Computed values

TiS5 [Cmcm] | r2SCAN+D4 | elongation of the equilibrium morphology: 1.35 | flatness of the equilibrium crystal shape: 2.26 | percentage of total facet area from the dominant form in the equilibrium morphology: 52 % | mean specific surface energy of the Wulff polyhedron: 0.23 J/m2 | formation energy at a particle size of 5 nm: -0.622 eV/atom | Wadell sphericity of the Wulff polyhedron: 0.77
monoclinic CHf8O24Sr8 [Pm, monoclinic], ISPIN = 1 | r²SCAN | crystal density: 7.52 g cm⁻³ | cohesive energy per atom: 6.86 eV/atom
orthorhombic Co3Ga4Zn [Pmmm, orthorhombic] | r²SCAN | G: 52 GPa | Young's modulus E: 140 GPa
tetragonal B8ScSi2Y4 [P4/mbm, tetragonal], (001) slab | r²SCAN | surface energy: 1.63 J/m2
Hg2SnSe4 [I-4] | an optimally tuned hybrid with spin-orbit coupling | calculated energy gap: 0.97 eV
monoclinic MgN2Ti [Cm, monoclinic] | r²SCAN | atomic volume: 9.8 Å^3/atom
Ba2YAg5S6 [C2/m] | r²SCAN | K0: 57 GPa
trigonal Co4FeGa [P3m1, trigonal] | r²SCAN | magnetic moment: 1.64 μ_B/atom
monoclinic Fe3Ir2 [C2/m, monoclinic] | r²SCAN | magnetic moment: 0.00 μ_B/atom
Ca2Rh12Ge7 [P-6] | r²SCAN | K0: 176 GPa
hcp Hf [P63/mmc], (10-11) surface | r²SCAN | workfunction: 3.96 eV; vs experiment: Hf (hcp, P63/mmc): work function = 3.9 eV (photoemission)
tetragonal Co4Fe5 [I4/mmm, tetragonal], (110) slab | RPBE | H adsorption energy (RPBE): -0.461 eV | RPBE adsorption energy of CO: -1.37 eV | RPBE adsorption energy difference ΔE_H − ΔE_CO: 0.91 eV
tetragonal BiGa24Nb7 [P4/mmm, tetragonal] | r²SCAN | atomic volume: 16.4 Å^3/atom
tetragonal AgGaMg2Te4 [I-42m, tetragonal], S interstitial defect | the study of a defect in HSE06 (with r2SCAN+rVV10's lattice and size correction) | donor level below the CBM (HSE06): 1.98 eV | EA − E_VBM of the defect (HSE06): 1.87 eV | HSE06 depth of the defect's deepest level from the nearer band edge: 0.34 eV
ScGe2 [Cmcm], (021) surface | r²SCAN | surface energy: 1.14 J/m2
orthorhombic Ag2GeHgO4 [Fmm2, orthorhombic] | HSE06 | calculated minimum direct energy gap: 0.94 eV